Calculated properties

PtRh [R-3m] was studied in PBEsol, where its V/N equals 14.3 Å^3/atom.
Within PBE, CuGeO2 [P4/nmm] (at 2.5 GPa) is found to have a V/N of 14.1 Å^3/atom.